Simulation summary

Task: estimate the DD-RSH-CAM result for As substituting for Si (As(Si)) in sinoite (disilicon dinitride oxide) (remark: the carriers may be the host's own; a charge may not be stable; this method missed its lab check).
Answer: minimum stable charge state -4 e

Q: What does hybrid DFT (HSE06) give for a W interstitial (W(i)) in ordered Hf0.5Zr0.5O2 in Cmmm (remark: a lower state may be missing; the carriers may be the host's own; a charge may not be stable; this method missed its lab check)?
A: The minimum stable charge state is -4 e.